Ag<sub>3</sub>Cu<sub>3</sub>Bi<sub>2</sub> (Pmm2), +3% equibiaxial strain in (001)
functional: vdW-DF-cx
average volume per atom: 18 Å3/atom

Hf<sub>2</sub>Zr<sub>3</sub>O<sub>10</sub> (R-3m), under an applied pressure of 10 GPa
functional: DFT (PBE)
average volume per atom: 11 Å3/atom

BiMn<sub>2</sub>SbO<sub>6</sub> (R3)
functional: PET-OMat-S (machine-learned potential)
average volume per atom: 13 Å3/atom

MgZn<sub>3</sub>O<sub>4</sub> (R3m), +2% uniaxial strain parallel to [1-100]
functional: PET-OMat-S (machine-learned potential)
average volume per atom: 12 Å3/atom